Simulation summary

r2SCAN+rVV10 with HSE06 band edges predicts that Ho on Sr's site in SrZn2Sb2 (space group P-3m1) (in the growth that favours it most) has an E_f(q = +1, E_F = E_VBM) of 0.49 eV and an E_f(q = 0, E_F = E_VBM) of 0.86 eV.
r2SCAN+rVV10 with HSE06 band edges gives an O-on-As substitution (O_{As}) in ordered AlSb0.25As0.75 (space group P-43m, #215) (at the defect's most favorable μ limit) an E_f(q = +1, E_F = E_VBM) of 1.99 eV, an E_f(q = 0, E_F = E_VBM) of 2.88 eV and an E_f(q = -1, E_F = E_VBM) of 3.44 eV.